DFT results

We ran r2SCAN meta-GGA on Cs3Bi7O9Te3 (space group P63cm) and found that its shear modulus G is 6 GPa and its Young's modulus E is 15 GPa. We ran r²SCAN+rVV10 on NaSiSe2 (space group P-1, triclinic) and found that its shear modulus G is 14 GPa and its Young's modulus E is 33 GPa. We ran r2SCAN meta-GGA on Co3NiGe4 (space group Pm) and found that its shear modulus G is 90 GPa and its Young's modulus E is 226 GPa. When TcB3O8 (space group P212121, orthorhombic) is calculated with r²SCAN+rVV10, the shear modulus G is 5 GPa and the Young's modulus E is 13 GPa. We ran r2SCAN meta-GGA on Y5NbWO12 (space group C2, monoclinic) and found that its shear modulus G is 76 GPa and its Young's modulus E is 197 GPa. When Sr3SbAs (space group Pnma) is calculated with r²SCAN+rVV10, the shear modulus G is 16 GPa and the Young's modulus E is 42 GPa. We ran r²SCAN+rVV10 on TcIn15Al16Sb31Se (space group Cm, monoclinic) and found that its shear modulus G is 26 GPa and its Young's modulus E is 66 GPa. We ran r2SCAN meta-GGA on LiSr3GaAs2S2 (space group P2/m, monoclinic) and found that its shear modulus G is 36 GPa and its Young's modulus E is 87 GPa. When Ti2V2Au6N3 (space group R-3m, rhombohedral) is calculated with r2SCAN meta-GGA, the shear modulus G is 55 GPa and the Young's modulus E is 149 GPa. We ran r2SCAN meta-GGA on CsTi3O6 (space group C2/m, monoclinic) and found that its shear modulus G is 32 GPa and its Young's modulus E is 84 GPa. When Ba2GeSi3 (space group Pnma) is calculated with r2SCAN meta-GGA, the shear modulus G is 20 GPa and the Young's modulus E is 51 GPa. As measured, ZrCoSb (F-43m) has a Young's modulus of 207 GPa (half-Heusler, polycrystal, spark plasma sintered, PEM). When half-Heusler ZrCoSb is calculated with r²SCAN+rVV10, the shear modulus G is 88 GPa and the Young's modulus E is 221 GPa. We ran r2SCAN meta-GGA on Sr2PdO3 (space group Immm, orthorhombic) and found that its shear modulus G is 63 GPa and its Young's modulus E is 159 GPa. We ran r²SCAN+U on CoTiTaO6 (space group P42nm, tetragonal) and found that its shear modulus G is 120 GPa and its Young's modulus E is 309 GPa. We ran r2SCAN meta-GGA on CsTa2Se4 (space group Pmmn, orthorhombic) and found that its shear modulus G is 22 GPa and its Young's modulus E is 57 GPa. We ran r2SCAN meta-GGA on RbNaLiTlF6 (space group P21, monoclinic) and found that its shear modulus G is 14 GPa and its Young's modulus E is 37 GPa. When BiGeTe2 (space group P-3m1, trigonal) is calculated with r²SCAN+rVV10, the shear modulus G is 14 GPa and the Young's modulus E is 36 GPa. When BaInI3 (space group Pnma, orthorhombic) is calculated with r2SCAN meta-GGA, the shear modulus G is 7 GPa and the Young's modulus E is 17 GPa. When Zr5CN4 (space group C2/m, monoclinic) is calculated with r2SCAN meta-GGA, the shear modulus G is 165 GPa and the Young's modulus E is 407 GPa. When Nb7SeS (space group C2/m) is calculated with r2SCAN meta-GGA, the shear modulus G is 39 GPa and the Young's modulus E is 105 GPa. We ran r²SCAN+D4 on GaSiTe (space group P-3m1, trigonal) and found that its shear modulus G is 23 GPa and its Young's modulus E is 56 GPa. We ran r²SCAN+rVV10 on CePa3C4 (space group P4/mmm, tetragonal) and found that its shear modulus G is 76 GPa and its Young's modulus E is 197 GPa. We ran DFT (PBEsol) on ScMgHfNb2Al5 (space group R-3m, rhombohedral) and found that its shear modulus G is 79 GPa and its Young's modulus E is 192 GPa. We ran r2SCAN meta-GGA on Zr2Ge3 (space group Pmmn) and found that its shear modulus G is 76 GPa and its Young's modulus E is 188 GPa. We ran r²SCAN+rVV10 on Cd14TiTe16 (space group P-421m, tetragonal) and found that its shear modulus G is 12 GPa and its Young's modulus E is 33 GPa. When Co3FeNb2O9 (space group P-3, trigonal) is calculated with r²SCAN+rVV10, the shear modulus G is 48 GPa and the Young's modulus E is 132 GPa. When Ti2Os3Si (space group Cmmm, orthorhombic) is calculated with DFT (PBEsol), the shear modulus G is 152 GPa and the Young's modulus E is 387 GPa. When Sr3CuP2 (space group P3m1, trigonal) is calculated with r²SCAN+rVV10, the shear modulus G is 11 GPa and the Young's modulus E is 29 GPa. When Ta2CoAu (space group P4/nmm, tetragonal) is calculated with r2SCAN meta-GGA, the shear modulus G is 57 GPa and the Young's modulus E is 157 GPa. When Mg10Ni5Sc4O21 (space group C2/m, monoclinic) is calculated with r²SCAN+U, the shear modulus G is 107 GPa and the Young's modulus E is 264 GPa. We ran r²SCAN+rVV10 on Ru2ZnSn (space group P63/mmc) and found that its shear modulus G is 58 GPa and its Young's modulus E is 156 GPa. We ran r2SCAN meta-GGA on eta-Nb3Ni2Si and found that its shear modulus G is 64.7 GPa and its Young's modulus E is 175 GPa.